First-principles data

According to PBE0-D3(BJ)//ωB97X-D3(BJ), the reactant complex of the gas-phase oxidative addition Ir(C2H4)Cp + CH3OH → IrH(C2H4)(CH3O)Cp (singlet) (remark: not checked against measurements) has an enthalpy at 298 K relative to the separated reactants of -66.3 kJ/mol.
At the PBE0-D3(BJ)//ωB97X-D3(BJ) level, the product complex of the gas-phase ligand exchange MoO2I2 + Si2H6 → MoH(O)2I + SiH3SiH2I (singlet) (remark: not checked against measurements) shows an enthalpy at 298 K relative to the separated reactants of 35.0 kJ/mol.
At the ωB97M-V//ωB97X-D3(BJ) level, the reactant complex of the gas-phase oxidative addition Ru(CH3)Cp(CO) + NH3 → RuH(CH3)(NH2)Cp(CO) (singlet) (remark: not checked against measurements) shows an enthalpy at 298 K relative to the separated reactants of -113.3 kJ/mol.
At the r2SCAN-D4//ωB97X-D3(BJ) level, an intermediate in the gas-phase ligand metathesis Rh(CH2CHCH2)3 + BH3 → RhH(CH2CHCH2)2 + BH2CH2CHCH2 (singlet, with both the old and the new bonds) (remark: not checked against measurements) shows an enthalpy at 298 K relative to the separated reactants of -116.8 kJ/mol.
According to PBE0-D3(BJ)//ωB97X-D3(BJ), the reactant complex of the gas-phase protolysis NbF5 + HCOOH → Nb(HCOO)F4 + HF (singlet) (remark: not checked against measurements) has an enthalpy at 298 K relative to the separated reactants of -90.9 kJ/mol.
At the ωB97M-V//ωB97X-D3(BJ) level, the entrance-channel complex of the gas-phase Pt(PF3)3 + Si2H6 → Pt(SiH3)2(PF3)3 oxidative addition (singlet) (remark: not checked against measurements) shows an enthalpy at 298 K relative to the separated reactants of -40.8 kJ/mol.
According to PBE0-D3(BJ)//ωB97X-D3(BJ), the post-reaction complex of the silylation RhCl3 + SiH4 → Rh(SiH3)Cl2 + HCl in the gas phase (singlet) (remark: not checked against measurements; a ground state's spin is unsure) has an enthalpy at 298 K relative to the separated reactants of -148.3 kJ/mol.
According to ωB97M-V//ωB97X-D3(BJ), an intermediate of the gas-phase silylation IrCp(CO)2 + SiH4 → Ir(SiH3)(CO)2 + CpH (singlet, whose only reacting bonds are the old Ir-C and the new Ir-Si) (remark: not checked against measurements) has an enthalpy at 298 K relative to the separated reactants of 20.5 kJ/mol.